{"compound": "La₂O₃", "space_group": "No. 148", "method": "r²SCAN", "E − E(P-3m1) [meV/atom]": 101.3}
{"compound": "Hf₂N", "space_group": "No. 141", "method": "GGA-PBEsol", "E − E(P-3m1) [meV/atom]": 7.45}
{"compound": "SrAg2Se2", "space_group": "R-3m", "method": "N12", "E − E(P-3m1) [meV/atom]": 77.19}
{"compound": "Sc₃C₂", "space_group": "No. 167", "method": "HSE", "remark": "doubtful: it includes the strain energy of another functional's geometry", "E − E(P-3m1) [meV/atom]": 63.54}